First-principles data

formula, space group, method, heat of formation [eV per atom]
V2AgO6 (vanadium silver oxide), "P-1, No. 2", DFT (PBEsol), -1.84